Simulation summary

Crystal, Space group, Case, Method, "Distance from N to its nearest atom (at the core, charge 0) [Å]", "Löwdin charge of N (at the core, charge 0) [e]", "Hirshfeld moment of N (at the core, charge 0) [μB]", Distance of its best site from the core's centre (charge 0) [Å], Excess Voronoi volume of its best site in the clean core (charge 0) [%]
hexagonal SiC (carborundum), P63mc, "N substituting for Si at the 90° Si-core basal Shockley partial, 4H polytype, Burgers vector 1/3⟨1-100⟩, line along ⟨11-20⟩, glide plane (0001), core structure: glide set, with the double-period reconstruction, one defect per 12.3 Å of line", r²SCAN, 1.51, -0.42, 0.06, 1.0, 11.1